DFT results

the reaction Ni(tmeda)Cl* → NiCl* + tmeda* on Ni/Si-terminated NiSi(010) (axes b < a < c), tmeda: tetramethylethylenediamine / r²SCAN+rVV10//rev-vdW-DF2 (remark: the same calculation in rev-vdW-DF2 missed its lab check; the saddle has no imaginary mode on a rigid slab; the surface itself rearranges) / barrier height from the adsorbed reactant to the transition state 0.35 eV
reaction Ir(MeCp)(chd)* → Ir(cyclo[CH2CHCHCHCHCH])(MeCp)* + H* on Ir(211) precovered with 7.7 O per nm², 1.82 nm² cell, chd: 1,3-cyclohexadiene / RPBE//rev-vdW-DF2 (remark: an adsorbate's ring lies on the surface, and has nearly left its metal; an adsorbed state may be short-lived; the barrier may be far too high, as the path may not begin at the reactant's lowest pose; the reactant is unbound in this method, so this means little) / barrier height from the adsorbed reactant to the transition state 2.39 eV
reaction Hf(HCl)(NH2)CpCl* → Hf(NH2)CpCl* + HCl* on Hf/N-terminated HfN(100) / rev-vdW-DF2 (remark: this method missed its lab check; a reactant or product has no intact minimum) / barrier height from the adsorbed reactant to the transition state 0.09 eV
the reaction Ta(Cp)* → Ta* + (Cp)* on Si-terminated TaSi2(10-12) precovered with 15.7 Si per nm², 1.53 nm² cell / RPBE//rev-vdW-DF2 (remark: the surface itself rearranges; the layer has a lower arrangement that the search missed; the layer is metastable; DFT didn't follow the whole path) / barrier height from the adsorbed reactant to the transition state 3.55 eV
bond-breaking step that turns adsorbed CH3CH(CH3)NH2 into adsorbed CH3CH(CH3)NH plus hydrogen adatom on Co/Si-terminated CoSi2(110) / RPBE//rev-vdW-DF2 / barrier height from the adsorbed reactant to the transition state 1.06 eV / saddle-point energy with respect to the gaseous reactant 0.50 eV
the reaction Ru(acac)2(CO)2* → Ru(CH3C(O)CHC(CH2)O)(acac)(CO)2* + H* on Ru(0001) precovered with 23.9 B per nm², 1.59 nm² cell, acac: acetylacetonate / optB88-vdW//rev-vdW-DF2 (remark: the same calculation in rev-vdW-DF2 missed its lab check on clean surfaces' barriers; the surface itself rearranges; the search may have missed a lower arrangement of the layer) / barrier height from the adsorbed reactant to the transition state 1.33 eV / saddle-point energy with respect to the gaseous reactant -0.76 eV / ETS(covered) − ETS(clean), both relative to the gas phase 1.93 eV
reaction Al(CH3)2Cl* → Al(CH3)2* + Cl* on Al-terminated θ-CuAl2(001) precovered with 8.2 Cl per nm², supercell area of 1.46 nm² / RPBE//rev-vdW-DF2 (remark: the surface itself rearranges; the layer rearranges into a higher form than its reference, and a lower one may exist; only an estimate, as no saddle converged; the reactant is unbound in this method, so this means little) / barrier height from the adsorbed reactant to the transition state 2.63 eV
splitting of surface-bound H2O2 into surface-bound OOH and H on the molybdenum (110) surface already carrying 2.3 ethylcyclopentadienyl ligands per square nanometer, supercell area of 1.75 nm² / rev-vdW-DF2 (remark: this method missed its lab check on clean surfaces' barriers; an adsorbed state may be short-lived; only an estimate, as no saddle converged; the top lies below the separated reactants or products) / barrier height from the adsorbed reactant to the transition state -0.08 eV
the reaction Rh(C2H4)2(acac)* → Rh(C2H4)(acac)* + C2H4* on Rh(211) precovered with 7.9 O per nm², 1.78 nm² cell, acac: acetylacetonate / RPBE//rev-vdW-DF2 (remark: the surface itself rearranges; DFT didn't follow the whole path; the reactant is unbound in this method, so this means little) / barrier height from the adsorbed reactant to the transition state 1.96 eV
elementary step Pt(cyclo[C(CH2)CHCHCHCH])(CH3)3(ads) → Pt(CH3)3(ads) + cyclo[C(CH2)CHCHCHCH](ads) on the Pt(111) surface / optB88-vdW//rev-vdW-DF2 (remark: the same calculation in rev-vdW-DF2 missed its lab check; an adsorbate's ring lies on the surface, and has nearly left its metal) / barrier height from the adsorbed reactant to the transition state 0.03 eV
reaction Ti(CH3)Cl3* → Ti(CH2)Cl3* + H* on Al-terminated γ-TiAl(110) precovered with 8.8 H per nm², supercell area of 1.37 nm² / rev-vdW-DF2 (remark: this method missed its lab check on clean surfaces' barriers) / barrier height from the adsorbed reactant to the transition state 1.29 eV / saddle-point energy with respect to the gaseous reactant -1.13 eV / ETS(covered) − ETS(clean), both relative to the gas phase -0.19 eV
SiH3CH3* → CH3* + SiH3* on Si-terminated NiSi2(111) with 15.6 preadsorbed Si atoms/nm², supercell area of 1.15 nm² / RPBE//rev-vdW-DF2 (remark: the reactant is unbound in this method, so this means little) / barrier height from the adsorbed reactant to the transition state 2.06 eV